Q: What does LDA give for a (100)-oriented In$_{3}$GaAlSb$_{5}$ surface [Imm2] (9.0 Å thick layer)?
A: The electron affinity χ is 4.08 eV.

Task: estimate the r²SCAN+D3(BJ) result for a (010)-oriented Sn$_{3}$Si$_{6}$C surface [Imm2] (3.9 Å thick layer).
Answer: electron affinity χ 4.71 eV

Task: estimate the MS0 result for a (100)-oriented CuGa$_{2}$AsTe$_{2}$ surface [I-4m2] (10.4 Å thick layer).
Answer: electron affinity χ 4.06 eV

Q: What does TM give for the (001) surface of NaAlSe2 [C2/m] (5.6 Å film)?
A: The electron affinity χ is 3.63 eV.

Task: estimate the LDA result for a (110)-oriented CdHgSeTe surface [Pmc2$_{1}$] (7.7 Å thick layer).
Answer: electron affinity χ 4.47 eV

Task: estimate the r²SCAN+SOC result for a (11-20)-oriented CuIrS$_{2}$ surface [R-3m] (7.1 Å thick layer).
Answer: electron affinity χ 4.82 eV

Task: estimate the rMGGAC result for a (11-20)-oriented Cs$_{3}$Cl$_{2}$Br surface [P-3m1] (12.4 Å thick layer).
Answer: electron affinity χ 0.50 eV

Task: estimate the r²SCAN+rVV10 result for a sheet of GeO [Pca21] (1 layer).
Answer: electron affinity χ 2.49 eV

Q: What does r²SCAN+rVV10 give for a (100)-oriented ordered In$_{0.4}$Ga$_{0.6}$Sb surface [I-4m2] (6.7 Å thick layer)?
A: The electron affinity χ is 4.52 eV.

Q: What does r2SCAN give for a (100)-oriented ordered In$_{0.5}$Ga$_{0.5}$N surface [Pmc2$_{1}$] (8.3 Å thick layer)?
A: The electron affinity χ is 4.57 eV.

Task: estimate the rVV10 result for a sheet of ZrSn$_{2}$S$_{2}$Se$_{4}$ [C2/m] (2 layers thick).
Answer: electron affinity χ 5.87 eV

Q: What does HSE06+D3 give for a sheet of ZrTeSe$_{4}$ [C2/m] (2 layers thick)?
A: The electron affinity χ is 4.54 eV.